formula; symmetry; functional; result
tetragonal Al₂IrCo₂FeHf₂; P4̄m2, no. 115; r2SCAN; "density of states at the Fermi level with spin-orbit coupling 0.26 per eV per atom; cohesive energy per atom with spin-orbit coupling (SOC) 5.55 eV per atom"
cubic ZnCo₂Ta; Fm3̄m, no. 225; r2SCAN; "density of states at the Fermi level with spin-orbit coupling 0.28 per eV per atom; cohesive energy per atom with spin-orbit coupling (SOC) 4.78 eV per atom"
Sc4NiPt2Ag; R-3m; r2SCAN; density of states at the Fermi level with spin-orbit coupling 0.62 per eV per atom
orthorhombic Ir₂MgSr₂; Immm, no. 71; r2SCAN; density of states at the Fermi level with spin-orbit coupling 0.59 per eV per atom
orthorhombic Ir₅TaTi₆; Cmmm, no. 65; r2SCAN; "density of states at the Fermi level with spin-orbit coupling 0.47 per eV per atom; cohesive energy per atom with spin-orbit coupling (SOC) 6.43 eV per atom"
hexagonal OsHfSi; P6̄2m, no. 189; r2SCAN; "density of states at the Fermi level with spin-orbit coupling 0.42 per eV per atom; cohesive energy per atom with spin-orbit coupling (SOC) 7.04 eV per atom"
SnRuSe; P21/c; r2SCAN; density of states at the Fermi level with spin-orbit coupling 0.68 per eV per atom
orthorhombic AlIrRhY₂; Imm2, no. 44; r2SCAN; "density of states at the Fermi level with spin-orbit coupling 0.47 per eV per atom; cohesive energy per atom with spin-orbit coupling (SOC) 5.65 eV per atom"